Calculated properties

| formula | symmetry | system | theory | remark | result |
|---|---|---|---|---|---|
| Mo(110)-(2×1) with 0.5 ML of O in threefold hollow sites | - | C atom (in C4H10N; bonded to 2 H, N and C; one of 2 alike) of reacted Hf(NEt2)4 (split into C12H30HfN3 (on O) and C4H10N (on Mo)), coverage 0.55 per nm² | PBEsol ΔSCF on r²SCAN+rVV10 geometries | not checked against measurements; other products may be lower | core-level C 1s binding-energy shift (relative to C bonded to 2 H, N and C in gaseous Hf(NEt2)4, a mean over 8 such atoms, after adding the adsorbate-free surface's work function) -0.36 eV |
| the reaction Pt(CH3)2(CO)2(g) + HCOOH(g) → Pt(s) + CO2(g) + 2 CO(g) + 2 CH4(g) | - | - | ωB97M-V with measured sublimation enthalpies | this method missed its lab check | reaction enthalpy at 298 K -1.90 eV |
| amorphous indium gallium zinc oxide with an atomic ratio of In:Ga:Zn = 10:1:1 | - | O atom (bonded to 3 In; 3.90 Å from the defect) at interstitial H (charge -1; as a hydroxyl; nearest metals In at 2.5 Å, In at 2.6 Å, In at 2.7 Å, In at 2.7 Å and In at 3.0 Å) | HSE06 on r²SCAN geometries | such values missed their lab check; a learned potential made the glass; it may ionize in a larger cell; metals trap two of the electrons, and in HSE06 such forms are almost never as stable as charge +1; includes a lasting rearrangement of the glass | quadrupole coupling C_Q of ¹⁷O 5.50 MHz |
| hydroxylated hexagonal La2O3(0001), with 10.0 OH per nm² | - | N atom (in C7H12NOZr; bonded to 2 C and Zr; accepting an H bond from O) of the adsorbed product of the step O-Zr(C5H5)(NMe2)2* + H2O → O-Zr(C5H5)(NMe2)(OH)* + HNMe2 (earlier: ZrCp(NMe2)3 binds at O-H and loses NMe2 as HNMe2), coverage 0.83 per nm² | HSE06 ΔSCF on r²SCAN+rVV10 geometries | its lab check passed, but had no case like this; one of several forms of this termination; the surface is metastable, as it has a lower form; the product may have lower forms; a little less sure, as it converged slowly | core-level N 1s binding energy (from the vacuum level of the adsorbate-free surface, calibrated to one measured line) 400.93 eV |
| P on Si's site near the interface of SiO2 on Si3N4 | - | 0.9 Å into the amorphous SiO2 from interface 2, at a site bonded to 1 N + 3 O | TASK | one site in one model; shallow levels aren't counted | stable charge with the Fermi level at the VBM of amorphous Si3N4 1 e; stable charge with the Fermi level at the CBM of amorphous Si3N4 -1 e |
| 3C-carborundum | F-43m | cobalt at the silicon position (CoSi), net spin 0 μB at charge +1 and 1 μB at charge 0 | HISS + one-dimensional multiphonon theory with HSE06 coupling | such values missed their lab check badly, and real capture can be far faster | direct multiphonon capture cross-section at 300 K (hole capture at charge 0) 4.5e-18 cm² |
| amorphous InGaZnO4 | - | In atom (with a share of the trapped electrons; neighbours O at 2.16, 2.17, 2.24, 2.26 and 2.57 Å; nearest metal In at 2.80 Å; 1.91 Å from the defect) at an O vacancy with one H 2.3 Å away (charge -1; as H on metal; the missing O was bonded to 3 In and 1 Ga; the metals nearest to the vacant site are In at 1.9 Å, In at 1.9 Å, Ga at 2.1 Å, In at 2.6 Å and Ga at 3.6 Å) | LAK ΔSCF on r²SCAN geometries | not checked against measurements; a learned potential made the glass; it may ionize in a larger cell; metals trap two of the electrons, and in HSE06 such forms are almost never as stable as charge +1; without the cell's charged background, about 0.2 eV higher per unit of positive charge | core-level In 3d binding-energy shift (relative to its element's mean in the defect-free film) -0.56 eV |
| reaction Al(CH3CH(CH2)CH3)2(hfac)* → Al(CH3CH(CH2)CH3)2* + hfac* on Al/Cu-terminated θ-CuAl2(101) | - | hfac: hexafluoroacetylacetonate | RPBE//rev-vdW-DF2 | the surface itself rearranges; DFT didn't follow the whole path | energy of the transition state relative to the gas-phase reactant 1.09 eV |
| freestanding rutile-type TiO2 (P42/mnm) nanosheet with (110) faces and a thickness of 6 cation layers | - | 2×1 cell, bare, doped with 1 Al for Ti and 1 interstitial H per 38 Å² cell, dopants in the middle layers | r²SCAN+rVV10 | not checked against measurements | mean change on doping in the bond vectors of cation layer 1 (counted from the surface, mean of both faces) 0.01 Å; mean change on doping in the bond vectors of cation layer 2 (counted from the surface, mean of both faces) 0.03 Å; mean change on doping in the bond vectors of cation layer 3 (counted from the surface, mean of both faces) 0.13 Å |
| Al_5 cluster on α-cristobalite SiO2(101) (2.4 OSiMe3/nm², 2.4 OH/nm²) | - | - | r²SCAN+rVV10 | this method missed its lab check; reactions weren't searched for, so a lower one may exist | energy of a form that breaks surface bonds, relative to the lowest intact form -1.34 eV |
| vanadium-doped TiO2 (anatase) with titanium vacancies (Ti sites per 12 f.u.: 4 substituted, 1 empty) | - | lowest arrangement found, stress-free, space group P1, the ideal anatase cell's axes a ≤ b | PBEsol on r²SCAN+rVV10 geometries | not checked against measurements | mean Born effective charge of Ti along a 6.44 e; mean Born effective charge of Ti along b 6.32 e; mean Born effective charge of Ti along c 5.74 e; mean Born effective charge of V along a 6.23 e; mean Born effective charge of V along b 6.05 e; mean Born effective charge of V along c 5.32 e |
| amorphous indium gallium zinc oxide with an atomic ratio of In:Ga:Zn = 2:1:3 | - | O atom (bonded to 1 In, 1 Ga and 2 Zn; 3.03 Å from the defect) at an O vacancy holding two H (charge 0; as two H on metals; the missing O was bonded to 2 In and 2 Zn; nearest metals In at 2.2 Å, In at 2.2 Å, Zn at 2.4 Å, Zn at 3.1 Å and Zn at 3.1 Å) | r²SCAN | not checked against measurements; a learned potential made the glass; with the core hole its sign may differ | initial-state O 1s binding-energy shift (relative to its element's mean in the defect-free film) 0.94 eV; initial-state O 1s binding-energy shift (relative to the same atom without the defect) 0.16 eV |